Simulation summary

Within r²SCAN, a neutral Mg_Sc center (14-fold site) in MgSc3Au2 [#123] (vs. pure elements, 54 atoms/cell) is found to have an E_f of 0.3 eV.